DFT results

monoclinic ZrO2 in P21/c, C on O's site next to Si on Zr's site, charge +2, at a 3-fold site of O, C1 symmetry, atom: the defect's Si, with 4 O and 1 C as neighbours | r2SCAN | single-atom spring constant k_max along the stiffest direction with all other atoms clamped 38.0 eV/Å² | middle eigenvalue of the on-site force-constant matrix with all other atoms held fixed 28.5 eV/Å² | on-site force constant along the softest direction (all other atoms fixed) 18.0 eV/Å²
layer of I adatoms on the Si-terminated (112) surface of tetragonal WSi₂, 1.24 nm² cell | optB88-vdW//rev-vdW-DF2 (remark: not checked against measurements) | mean formation energy per adsorbate at 0.8 per nm², against I2(g) -1.66 eV | mean formation energy per adsorbate at 1.6 per nm², against I2(g) -1.66 eV | mean formation energy per adsorbate at 3.2 per nm², against I2(g) -1.62 eV | mean formation energy per adsorbate at 4.8 per nm², against I2(g) -1.59 eV